* orthorhombic TiLaNS₂ (I2₁2₁2₁): DFT-PBEsol ρ 5.032 g/cm^3, nearest-neighbor distance averaged over all atoms 2.306 angstrom, cell length a 6.086 angstrom, unit-cell parameter b 6.163 angstrom, unit-cell parameter c 9.321 angstrom, average of the 2 shortest interatomic distances from the S site 2.473 angstrom
* cubic Pb₃CdTe₄ (Pm3̄m): DFT-PBEsol (remark: doubtful: the k-mesh, or the interpolation on it, may be too coarse) D(E) averaged from about 0.2 eV below to about 0.2 eV above E_F 0.087 states/eV per atom